* Ga2In3As5 (Cm), neutral As vacancy (site 4 of 5), 40-atom cell: PBEsol (remark: doubtful) total spin magnetic moment of the cell 0.316 μ_B, maximum atom-resolved spin moment 0.017 μ_B
* rhombohedral NbTaLiNaS6 (R3, #146): HSE06@PBE computed bandgap 1.88 eV